Simulation summary

## BeZnSi$_2$Sb$_4$ (I$\bar{4}$, No. 82)
r²SCAN results
remark: doubtful
low-frequency dielectric constant: 14

## intermetallic NbVW (P4/nmm, No. 129)
vdW-DF2 results
density of states within about 0.2 eV of the Fermi energy: 1.242 states/eV per atom

## Ba$_2$OPo (P4/nmm, No. 129)
GGA-PBEsol results
bulk elastic modulus: 37 GPa

## Zr4Cd (I4/mmm)
r²SCAN results
phonon-limited in-plane resistivity ρ$_{ab}$ at 300 K: 51.14 μΩ cm
c-axis electron-phonon resistivity at 300 K: 78.61 μΩ cm
electron-phonon coupling constant λ: 0.725
electron mean free path λ (300 K): 2.559 nm

## ordered BeS$_{0.5}$Te$_{0.5}$ (I$\bar{4}$2d, No. 122), +1.2% (001) biaxial strain
r²SCAN results
cell length a: 5.329 Å
lattice parameter c: 10.39 Å
ρ$_{calc}$: 3.998 g cm⁻³
mean nearest-neighbour (NN) spacing: 2.226 Å
minimum first-shell distance around S: 2.155 Å
longest S–neighbour distance in the first coordination sphere: 2.155 Å

## CaHgO2 (P63/mmc)
GGA-PBEsol results
bulk elastic modulus: 75 GPa

## zinc vanadium aluminum oxide (ZnVAlO$_4$) (Imma, No. 74)
HISS results
cell volume per atom: 10 Å3/atom

## intermetallic CaGa$_3$Al (I4mm, No. 107), at 8 GPa
r²SCAN results
volume strain ε$_V$: -10.04 %

## Y$_2$SiS (P4/mmm, No. 123)
PET-OMAD-S (machine-learned potential) results
bulk elastic modulus: 78 GPa

## intermetallic ReRh$_2$ (Cmcm, No. 63), -1% (010) biaxial strain
WC results
density of states within about 0.2 eV of the Fermi energy: 0.625 states/eV per atom

## wurtzite CdSe
PET-OMat-S (machine-learned potential) results
average lattice thermal conductivity at 300 K: 8.551 W/(m K)
κ$_{ph}$(300 K) perpendicular to the c axis: 8.343 W/(m K)
lattice thermal conductivity in the c direction at 300 K: 8.968 W/(m K)
mean κ$_{lat}$ of the monoisotopic crystal at T = 300 K: 8.725 W/(m K)
expt.: thermal conductivity 6.2 W/(m K) (wurtzite, single crystal), thermal conductivity 6.2 W/(m K) (hexagonal, point group 6mm, single crystal, in the basal plane, 293 K), thermal conductivity 6.9 W/(m K) (hexagonal, point group 6mm, single crystal, along c, 293 K)

## strontium titanium fluoride (SrTiF$_5$) (C2/c, No. 15)
GGA-PBEsol results
lowest ω$_{opt}$(Γ) (< 0 if imaginary): 43.82 cm^-1

## Sn$_3$Si$_2$C$_3$ (Fmm2, No. 42)
r2SCAN+rVV10 results
remark: doubtful: it includes the strain energy of another functional's geometry
heat of formation: 0.6 eV/atom

## FrRb2TaO4 (I-42m)
HISS results
lowest ω$_{opt}$(Γ) (< 0 if imaginary): -33.57 cm^-1

## LaHgAsO (P4/nmm, No. 129)
r²SCAN results
cell length a: 4.250 Å
lattice parameter c: 9.236 Å
ρ$_{calc}$: 8.569 g cm⁻³
mean nearest-neighbour (NN) spacing: 2.609 Å

## FeRu3Ga12 (Amm2), +3.6% biaxial strain in the (001) plane
HSE results
cell volume per atom: 18 Å3/atom